LDA + Kubo-Greenwood on PBEsol geometries run on RhAl in Pm-3m, randomly placed interstitial O atoms, 11.8 per 100 lattice sites, atoms at rest, averaged over directions (remark: not checked against measurements; not fully relaxed) finished: residual resistivity = 232 μΩ cm, residual resistivity per defect concentration = 20 μΩ cm per % of sites
r2SCAN + Kubo-Greenwood on PBEsol geometries run on cobalt monosilicide in P213, anti-site disordering, long-range order parameter 0.50, where 1 is ordered and 0 random, begun with parallel moments, atoms at rest, averaged over directions, two spin channels in parallel (remark: not checked against measurements; spin mixing could raise it; the true value may be far higher, owing to localization; the lattice partly rebuilt itself on relaxing; a cell changed shape, which a film might not allow; not fully relaxed; this functional tends to overestimate metals' moments) finished: residual resistivity = 329 μΩ cm
PBEsol + Kubo-Greenwood run on tantalum disilicide in P6222, random substitution of tantalum by silicon, 37% of Ta sites, equivalent to 12.2 per 100 total lattice sites, no thermal vibrations, isotropic average (remark: not checked against measurements; the lattice partly rebuilt itself on relaxing) finished: residual resistivity = 163 μΩ cm, residual resistivity per defect concentration = 13 μΩ cm per % of sites
LDA + Kubo-Greenwood on PBEsol geometries run on IrAl in Pm-3m, randomly placed Cu atoms on Al sites, 2.8 per 100 lattice sites, or 6% of the Al sites, atoms at rest, averaged over directions (remark: not checked against measurements; the extrapolation to zero broadening is over 20% unsure; spin-orbit coupling, which is left out, would probably raise it) finished: residual resistivity = 15.7 μΩ cm, residual resistivity per defect concentration = 5.5 μΩ cm per % of sites
r2SCAN + Kubo-Greenwood on PBEsol geometries run on Ti72Si18N10 in amorphous form, melt-quenched, static structure (remark: this method missed its lab check on glasses; a learned potential made the glass) finished: residual resistivity = 201 μΩ cm
LDA + Kubo-Greenwood on PBEsol geometries run on ruthenium metal in P63/mmc, random substitution of ruthenium by silicon, defect-to-lattice-site ratio 12.0:100, frozen ions, orientationally averaged (remark: not checked against measurements) finished: residual resistivity = 72.6 μΩ cm, residual resistivity per defect concentration = 6.1 μΩ cm per % of sites
LDA + Kubo-Greenwood on PBEsol geometries run on HfN in Fm-3m, randomly placed S atoms on N sites, 2.9 per 100 lattice sites, or 6% of the N sites, atoms at rest, averaged over directions (remark: not checked against measurements) finished: residual resistivity = 8.8 μΩ cm, residual resistivity per defect concentration = 3.1 μΩ cm per % of sites
PBEsol + Kubo-Greenwood run on Ni-Al compound Ni2Al3 in P-3m1, anti-site disordering, LRO parameter 0.75, ordered = 1, random = 0, no phonons, orientation-averaged (remark: not checked against measurements) finished: residual resistivity = 65.9 μΩ cm